* CuMgZn2Se4 (I-42m, No. 121), temp. 300 K: r2SCAN frequency ω at which the normalized cumulative κ_L of 100 nm grains reaches 50% 51 1/cm, frequency ω at which the normalized cumulative κ_L of 100 nm grains reaches 90% 107 1/cm
* AgRu2(P2O7)2 (P-1, No. 2), temp. 600 K: r2SCAN frequency ω at which the normalized cumulative κ_L of 100 nm grains reaches 50% 121 1/cm, frequency ω at which the normalized cumulative κ_L of 100 nm grains reaches 90% 358 1/cm
* AgZn2GaO4 (I-42m, No. 121), temp. 300 K: r2SCAN frequency ω at which the normalized cumulative κ_L of 100 nm grains reaches 50% 103 1/cm, frequency ω at which the normalized cumulative κ_L of 100 nm grains reaches 90% 200 1/cm
* alpha-cristobalite germanium oxide, temp. 600 K: r2SCAN frequency ω at which the normalized cumulative κ_L of 100 nm grains reaches 50% 73 1/cm, frequency ω at which the normalized cumulative κ_L of 100 nm grains reaches 90% 213 1/cm
* RuPS (P21/c), at 300 K: r2SCAN frequency ω at which the normalized cumulative κ_L of 100 nm grains reaches 50% 145 1/cm, frequency ω at which the normalized cumulative κ_L of 100 nm grains reaches 90% 263 1/cm
* SrCaSn2O6 (Pmn21), at 300 K: r2SCAN frequency ω at which the normalized cumulative κ_L of 100 nm grains reaches 50% 79 1/cm, frequency ω at which the normalized cumulative κ_L of 100 nm grains reaches 90% 377 1/cm
* Y3Au3Sb4 (I-43d, No. 220), temp. 300 K: r2SCAN frequency ω at which the normalized cumulative κ_L of 100 nm grains reaches 50% 32 1/cm, frequency ω at which the normalized cumulative κ_L of 100 nm grains reaches 90% 99 1/cm
* Ba2MgZrSe5 (Cmc21), at 300 K: r²SCAN+rVV10 frequency ω at which the normalized cumulative κ_L of 100 nm grains reaches 50% 41 1/cm, frequency ω at which the normalized cumulative κ_L of 100 nm grains reaches 90% 98 1/cm
* CaAlSiO4(OH) (P212121, No. 19), temp. 300 K: r2SCAN frequency ω at which the normalized cumulative κ_L of 100 nm grains reaches 50% 109 1/cm, frequency ω at which the normalized cumulative κ_L of 100 nm grains reaches 90% 275 1/cm
* Ba3Ta2MoO9 (P-3m1, No. 164), temp. 600 K: r²SCAN+U frequency ω at which the normalized cumulative κ_L of 100 nm grains reaches 50% 92 1/cm, frequency ω at which the normalized cumulative κ_L of 100 nm grains reaches 90% 328 1/cm
* K3VO(CO3)(O2)2 (Cm, No. 8), temp. 300 K: r2SCAN frequency ω at which the normalized cumulative κ_L of 100 nm grains reaches 50% 43 1/cm, frequency ω at which the normalized cumulative κ_L of 100 nm grains reaches 90% 103 1/cm
* half-Heusler TiRhBi, temp. 600 K: r2SCAN frequency ω at which the normalized cumulative κ_L of 100 nm grains reaches 50% 63 1/cm, frequency ω at which the normalized cumulative κ_L of 100 nm grains reaches 90% 109 1/cm
* BaCu2V2O8 (I-42d, No. 122), temp. 300 K: r2SCAN frequency ω at which the normalized cumulative κ_L of 100 nm grains reaches 50% 48 1/cm, frequency ω at which the normalized cumulative κ_L of 100 nm grains reaches 90% 233 1/cm
* Ti2VO4 (Fdd2, No. 43), temp. 300 K: r²SCAN+U frequency ω at which the normalized cumulative κ_L of 100 nm grains reaches 50% 113 1/cm, frequency ω at which the normalized cumulative κ_L of 100 nm grains reaches 90% 268 1/cm
* CoMnCrO4 (P4122, No. 91), temp. 600 K: r²SCAN+U frequency ω at which the normalized cumulative κ_L of 100 nm grains reaches 50% 94 1/cm, frequency ω at which the normalized cumulative κ_L of 100 nm grains reaches 90% 213 1/cm
* Bi2NiO6 (Pnnm, No. 58), temp. 300 K: r²SCAN+U frequency ω at which the normalized cumulative κ_L of 100 nm grains reaches 50% 76 1/cm, frequency ω at which the normalized cumulative κ_L of 100 nm grains reaches 90% 150 1/cm